Computed values

crystal; case; functional; remark; result
amorphous InGaZnO4 with 6.9 OH per nm²; reaction OH* + aniline → NHPh* + H2O, 1.16 nm² cell; rev-vdW-DF2//r2SCAN+rVV10; "r2SCAN+rVV10 missed its lab check on barriers; one patch of a glass that a learned potential made; the slab has a lower form"; "activation barrier (from the adsorbed state) 0.57 eV; transition-state energy (relative to the separated reactants) -0.41 eV"
dimerized Si0.5Ge0.5(100)-(2×1) with all dimer atoms singly capped by hydrogen; "etch step (*Ge)2SiH2 → the surface without it + SiH2(g) (SiH2 leaving; once the site has reacted with 1 H2), at the Si that starts bonded to H at 1.49, H at 1.49, Ge at 2.38 and Ge at 2.38 Å, whose 2.38 Å bond breaks, 1.22 nm² cell"; RPBE//r2SCAN+rVV10; "r2SCAN+rVV10 missed its lab check on barriers; no saddle was found; one random arrangement of the alloy"; activation barrier 3.22 eV
amorphous SiO2 with 4.1 OH per nm²; reaction O-H* + SiH3(NiPr2) → O-SiH3* + HNiPr2 (first ligand exchange), 1.45 nm² cell; ωB97M-V//r2SCAN+rVV10; "r2SCAN+rVV10 missed its lab check on barriers; one patch of a glass that a learned potential made; the reference surface relaxed to a lower form"; "activation barrier (from the adsorbed state) 0.16 eV; transition-state energy (relative to the separated reactants) -0.93 eV; reverse barrier (from the adsorbed products) 0.35 eV; overall barrier (largest rise from any state to a later one, desorption included) 0.59 eV"
H-covered 4H-SiC(000-1) with bilayer steps; reaction CH3(g) + H* → CH4(g) (abstraction by a radical) at a surface Si atom at a step's edge, 2.62 nm² cell; RPBE//r2SCAN+rVV10; r2SCAN+rVV10 missed its lab check on barriers; "activation barrier (from the adsorbed state) 0.17 eV; transition-state energy (relative to the separated reactants) 0.25 eV; reverse barrier (from the adsorbed products) 1.16 eV; overall barrier (largest rise from any state to a later one, desorption included) 0.25 eV"
Si(100)-(2×1), with one NH2 and one H on each dimer, and every NH2 on the same side of the row; etch step (*Si)2(*SiH)Si(NH2) + HF(g) + H2O(g) → (*Si)(*SiH)SiF(NH2) + *SiH + H2O(g) (HF breaking the Si-Si back bond, with H2O as the proton's relay), 1.18 nm² cell; HSE06-D3(BJ)//r2SCAN+rVV10; r2SCAN+rVV10 missed its lab check on barriers; "activation barrier (from the adsorbed state) 2.26 eV; transition-state energy (relative to the separated reactants) 1.02 eV; reverse barrier (from the adsorbed products) 1.90 eV"
amorphous HfO2 surface with an OH density of 6.7 nm⁻²; reaction O-H* + SiMe3(OMe) → O-SiMe3* + MeOH (SiMe3(OMe) = methoxytrimethylsilane), 1.19 nm² cell; r2SCAN+rVV10; "this method missed its lab check on barriers; one patch of a glass that a learned potential made"; "activation barrier (from the adsorbed state) 1.03 eV; transition-state energy (relative to the separated reactants) -0.24 eV"
β-Si3N4 (0001) surface with NH2 and NH densities of 6.0 and 6.0 nm⁻², respectively; reaction N-H* + SiH2Cl2 → N-SiH2Cl* + HCl (first ligand exchange), 1.50 nm² cell; rev-vdW-DF2//r2SCAN+rVV10; "r2SCAN+rVV10 missed its lab check on barriers; the saddle may be that of another motion"; "activation barrier (from the adsorbed state) 0.32 eV; transition-state energy (relative to the separated reactants) -0.14 eV; reverse barrier (from the adsorbed products) 0.38 eV; overall barrier (largest rise from any state to a later one, desorption included) 0.59 eV"
clean TiN(100) surface; "reaction Mo(PhEt)2 → Mo(PhEt)* + PhEt* (Mo(PhEt)2 = bis(ethylbenzene)molybdenum) at a full inhibitor layer of aniline (bound by aniline → C6H6N* + ½ H2; 4.5 per nm²), less one molecule per cell,, 1.78 nm² cell"; rev-vdW-DF2//r2SCAN+rVV10; "not checked against measurements; from a constrained structure, not a true saddle"; activation barrier (from the adsorbed state) 5.40 eV
amorphous TiO2 surface with an OH density of 4.1 nm⁻²; reaction O-H* + MoO2(acac)2 → O-MoO(OH)(acac)2* (MoO2(acac)2 = bis(acetylacetonato)dioxomolybdenum), 1.46 nm² cell; r2SCAN+rVV10; "this method missed its lab check on barriers; a higher saddle may lie on the way; a lower path may exist; a lower, reacted state exists; one patch of a glass that a learned potential made"; activation barrier (from the adsorbed state) 1.19 eV
amorphous Al2O3 at a coverage of 7.2 OH/nm² after conversion of one O-H* site to O-Ru(CO)3(tmm·H)* by Ru(tmm)(CO)3 with no gaseous byproduct; reaction Ru(CO)3(tmm·H)* + H2 → Ru(CO)2(tmm·H)(H2)* + CO, 1.11 nm² cell; r2SCAN+rVV10; "not checked against measurements; a higher saddle may lie on the way; a lower path may exist; one patch of a glass that a learned potential made; the ligand could probably leave far faster unaided; the precursor's own reaction is doubtful; the saddle covers only part of the step; the saddle may be that of another motion; the slab has a lower form"; "activation barrier (from the adsorbed state) 1.52 eV; transition-state energy (relative to the separated reactants) 1.40 eV"